Computed values

r2SCAN+rVV10 run on barium-doped Hf0.5Zr0.5O2 in the polar Pca2_1 phase, Ba on 6.25% of cation sites with compensating V_O on 3.12% of O sites, (111) layer strained biaxially by 0%, random alloy modelled by a single Hf15Zr15Ba2O62 SQS, no domain walls, long axis as 1 and polarization direction as 3, fluorite taken as the nonpolar reference (remark: not checked against measurements) finished: effective d33 of a film clamped by its substrate, along the film normal = -4.41 pm/V
PBEsol run on lutetium-doped HfO2 in the polar Pca2_1 phase, Lu on 6.25% of cation sites with compensating V_O on 1.56% of O sites, (001) layer strained biaxially by +2%, random alloy modelled by a single Hf30Lu2O63 SQS, no domain walls, long axis as 1 and polarization direction as 3, fluorite taken as the nonpolar reference (remark: not checked against measurements) finished: effective d33 of a film clamped by its substrate, along the film normal = -5.32 pm/V